Calculated properties

## β-tungsten oxide (W10O29)
PBE results
W spin moment: 0.00 μB

## Td-tungsten(IV) telluride
optB88-vdW results
W spin moment: 0.00 μB

## tungsten(IV) chloride [C2/m]
HSE06+D3 results
W spin moment: 0.00 μB

## purple tungsten oxide [P2/m]
vdW-DF-cx results
W spin moment: 0.00 μB